DFT results

| Formula | Case | Method | Remark | Result |
|---|---|---|---|---|
| OH/H₂O-terminated AlN(0001) (3:1 ratio, all surface Al atoms capped) | band of the bend of OH bonded to Al (mixed with the torsion of OH2 bonded to Al; Al-O stretch of OH bonded to Al; the lower in wavenumber of 2 such; 5 modes per cell), supercell cross-section 1.0 nm² | GGA-PBEsol | not checked against measurements; the slab has an unscreened polarization field; rough, from few k-points | in-plane IR intensity per cell (x + y) 440 km/mol |
| a-SiO₂ surface at a coverage of 4.1 OH/nm² | band of the Hf-N stretch of N bonded to two C and Hf (one mode per cell) at the reacting site after the step (O)2Hf(NEtMe)2* + H2O → (O)2Hf(NEtMe)(OH)* + HNEtMe (earlier: Hf(NEtMe)4 binds at O-H and loses NEtMe as HNEtMe, then the grafted group loses NEtMe as HNEtMe to another O-H), supercell cross-section 1.5 nm² | GGA-PBEsol | not checked against measurements; one small patch, and a learned potential made the glass; the product may have lower forms; less sure, as it couples to atoms that were held | IR intensity per cell with the field normal to the surface 0.0 km/mol |
| uncovered (110) face of molybdenum | band of the Si-H stretch of SiH bonded to three Mo (one mode per cell) at the reacting site before the step SiH3* → SiH2* + H* (earlier: SiH4 dissociates at its bond to H), supercell cross-section 1.1 nm² | GGA-PBEsol | not checked against measurements | IR intensity per cell with the field normal to the surface 29 km/mol |
| β-Si3N4(0001) with 6.0 NH2 and 6.0 NH per nm² | band of the antisymmetric Si-N stretch of NH bonded to two Si (one mode per cell) at the reacting site after the step N-H* + SiCl4 → N-SiCl3* + HCl, 1.5 nm² cell | r2SCAN+rVV10 | not checked against measurements; the product may have lower forms | IR intensity per cell with the field normal to the surface 100 km/mol |
| ZnS(110) (B3 structure) with a partially dissociated H₂S layer (1:1 with surface Zn, one-third present as SH + H) | band of the S-H stretch of weakly hydrogen-bonded SH2 bonded to Zn (the 3rd highest in wavenumber of 4 such; one mode per cell), supercell cross-section 1.2 nm² | GGA-PBEsol | not checked against measurements; rough, from few k-points | in-plane IR intensity per cell (x + y) 2400 km/mol |
| hydroxylated (1̄11)-oriented monoclinic HfO₂ surface with 2.3 × 10¹⁴ terminal and 2.3 × 10¹⁴ bridging OH per cm² | band of the antisymmetric Hf-O stretch of O bonded to three Hf (mixed with the skeletal bend at Hf bonded to seven O; antisymmetric Hf-O stretch of O bonded to two Hf; one mode per cell) at the reacting site before the step (O)2HfCl2* + H2O → (O)2HfCl(OH)* + HCl (earlier: HfCl4 binds at O-H and loses Cl as HCl, then the grafted group loses Cl as HCl to another O-H), supercell cross-section 1.3 nm² | GGA-PBEsol | not checked against measurements; less sure, as it couples to atoms that were held; rough, from few k-points | in-plane IR intensity per cell (x + y) 570 km/mol |
| hydrogen-covered 2×1 germanium (001) surface | band of the Ge-H stretch of GeH bonded to two Ge (one mode per cell) at the reacting site after the step H* + H* → H2(g) (with both atoms from the first of two neighbouring top atoms that aren't dimerised (GeH-H and GeH-H); each site atom also has an outer H), supercell cross-section 2.6 nm² | r2SCAN+rVV10 | not checked against measurements; the product may have lower forms | IR intensity per cell with the field normal to the surface 24 km/mol |
| uncovered (111) face of rhodium | band of the symmetric Rh-O stretch of O bonded to C and three Rh (mixed with the skeletal bend at Rh bonded to O and 9 Rh; one mode per cell) at the reacting site before the step OMe* + H* → MeOH (earlier: MeOH dissociates at a bond to H), supercell cross-section 1.0 nm² | r2SCAN+rVV10 | not checked against measurements | IR intensity per cell with the field normal to the surface 1.0 km/mol |